Simulation summary

NiAu$_9$Ta$_2$ (P4/mmm); SevenNet-0 (machine-learned potential); bulk modulus: 157 GPa
InSH (Pm), +2% uniaxial strain parallel to [001]; rev-vdW-DF2; V/N: 23.0 Å^3/atom